First-principles data

r²SCAN gives VMnSi (space group P$\bar{6}$2m) a net spin moment of 0.00 μB per atom. r²SCAN predicts that Ba3CS (space group P-1) (remark: the magnetic order is undecided) has a net spin moment of 0.00 μB per atom. r²SCAN predicts that Ti3VFe2C (space group Fd-3m) has a bulk modulus B of 150 GPa. r²SCAN gives TiWFe$_{3}$Be (space group P6$_{3}$mc) a maximum atomic magnetic moment μ$_{max}$ of 2.07 μB, a magnetization of 0.00 T, an absolute DOS spin polarization at E$_{F}$ of 0.00 % and a lowest energy among non-FM spin configurations, referenced to FM of -23 meV per magnetic atom. r²SCAN gives MgMn$_{4}$Ge$_{3}$ (space group P4mm) a maximum atomic magnetic moment μ$_{max}$ of 4.03 μB, a magnetization of 0.02 T, an absolute DOS spin polarization at E$_{F}$ of 16 % and a lowest energy among non-FM spin configurations, referenced to FM of -94 meV per magnetic atom. r²SCAN predicts that CsAg$_{3}$F$_{9}$ (space group P6/mmm) has a net spin moment of 0.00 μB per atom. HSE06 gives Cs2Hg(TeO3)2 (space group C2/m) a theoretical energy gap of 4.20 eV. HSE06 predicts that LiScO$_{2}$ (lithium scandium oxide) (space group I4$_{1}$/amd) has an enthalpy of formation of -3.13 eV per atom.